In2SbBr [P-6m2] was studied in rev-vdW-DF2, where its density of electronic states g(E) within roughly 0.2 eV on either side of the Fermi level equals 0.426 states/eV per atom. LaGe2 [P-3m1] was studied in TPSS, where its density of electronic states g(E) within roughly 0.2 eV on either side of the Fermi level equals 0.605 states/eV per atom and its average vF equals 5.782 10⁵ m/s.